DFT results

Compound	Space group	System	Method	Remark	Result
reaction Ni(Me-amd)2* → Ni(Me-amd)* + Me-amd* on Si-terminated NiSi2(111)	-	Me-amd: N,N'-dimethylacetamidinate	r²SCAN+rVV10//rev-vdW-DF2	this method puts whole depositions too far uphill	ΔE_rxn (species adsorbed separately) -1.12 eV
c-[C(C(C)(CH3))CHCHC(CO)CHCH] adsorbed on Ru(10-11)	-	-	rev-vdW-DF2	-	net QTAIM charge on the adsorbate -1.51 e; adsorption-induced work function change at a coverage of one adsorbate per 1.59 nm² -0.58 eV; highest harmonic vibrational frequency of the adsorbate 3090 cm-1
c-In2O3	-	Cl on the O site (Cl_O), in the q = +1 charge state	DFT-PBEsol	-	Cl–In distance (4th nearest In atom) 2.64 Å; k_stretch(Cl–In) for the 4th nearest In 2.6 eV/Å²
gaseous SnMeCl	-	name: chloro(methyl)tin	CCSD(T)//ωB97X-D3(BJ)	not checked against measurements	IP_vert 8.89 eV; adiabatic ionisation potential (AIP) 8.61 eV; E(neutral) − E(anion) with both at the neutral equilibrium geometry 1.03 eV; AEA 1.19 eV; vertical photodetachment energy of the anion 1.29 eV
CuAu-ordered GaAlAs2	P-4m2	Ge on Al's site, an ordered alloy, in the growth that favours it most, with chemical potentials relative to the elements of 0 eV for Ge and -1.13 eV for Al	r²SCAN with HSE06 band edges	not checked against measurements	charge-state +1 formation energy (E_F at the VB maximum) -0.57 eV; charge-state -1 formation energy (E_F at the VB maximum) 3.06 eV; defect formation energy with E_F halfway between the VBM and CBM 0.35 eV
β-Ga2O3	-	Te on the O site (Te_O), 3-fold Ga-coordinated O site, mean distance 1.91 Å, total magnetic moment 1 μB for q = +1 and 0 μB for q = 0	DFT-HSE06	one charge is never the lowest (negative U); the host also self-traps holes; such values missed their lab check	0 K emission peak width (FWHM) for capture of a VBM hole by the 0 charge state 0.44 eV
the reaction MoH2* + H* → MoH* + H2* on Mo(321)	-	-	optB88-vdW//rev-vdW-DF2	the same calculation in rev-vdW-DF2 missed its lab check; only an estimate, as no saddle converged	activation energy E_a (reference: reactants adsorbed separately) 1.20 eV
amorphous HfO2 with 6.7 OH per 100 Å² of surface	-	reaction O-H* + Hf(NEtMe)4 → O-Hf(NEtMe)3* + HNEtMe (Hf(NEtMe)4 = tetrakis(ethylmethylamido)hafnium) at a full inhibitor layer of aniline (bound by aniline + OH* → C6H6N* + H2O; 4.2 per nm²), surface cell area 1.19 nm², p = 10 Pa	transition-state theory on HSE06-D3(BJ)//r²SCAN+rVV10	not checked against measurements; a surface atom is drawn up, over an unknown barrier; an unconfirmed saddle; crowded by its periodic images; one patch of a glass that a learned potential made; with estimated vibrations	k_B T² d ln k/dT for the reaction from the adsorbed state at 250 °C 2.38 eV; log10 of the rate constant from the adsorbed state in s⁻¹ at 250 °C -13.6
InGaZnO4 quenched into the amorphous state at 3 K ps⁻¹	-	Ga atom (bonded to 4 O; 2.72 Å from the defect) at interstitial H (charge -1; as H on metal; nearest metals In at 1.8 Å, Ga at 2.7 Å, Zn at 2.9 Å, Ga at 2.9 Å and In at 2.9 Å)	DFT-r2SCAN	not checked against measurements; a learned potential made the glass; usually not the lowest form at this charge; includes a lasting rearrangement of the glass; without the cell's charged background, about 0.2 eV higher per unit of positive charge; with the core hole its sign may differ	Ga 1s binding energy shift in the initial-state approximation, relative to the Ga mean in the pristine film -0.08 eV; Ga 1s binding energy shift without final-state effects, relative to the same atom in the absence of the defect -0.05 eV
SiOCH, modeled as methylated amorphous SiO2 with 2.8 Si-CH3 and 1.4 OH per nm²	-	methanesulfonic acid adsorbed, 1.45 nm² periodic slab model	r²SCAN+rVV10	not checked against measurements; one patch of a glass that a learned potential made; the slab may have a lower form	ΔE_ads for the molecularly adsorbed state (negative = stable) -0.98 eV
an O vacancy near the interface of amorphous SiO2 on amorphous InGaZnO4 (model 2)	-	0.4 Å into the amorphous SiO2 from interface 1, at a site bonded to 2 In + 1 Si, Fermi level at the VBM of amorphous InGaZnO4, against O2 molecules	DFT-r2SCAN	one site in one model; includes a wider rearrangement of the stack; not checked against measurements	defect formation energy in charge state +2 2.43 eV; defect formation energy in charge state +1 3.28 eV; defect formation energy in charge state 0 3.91 eV
Ge	Fd-3m, No. 227	(111) coherent twin boundary, normal strain of +3% across the plane (positive = tensile), σ_⊥ held at the resulting value and its work included, one per 34 Å in a periodic cell	HSE06 on r²SCAN geometries	not checked against measurements	calculated band gap of the perfect crystal 0.330 eV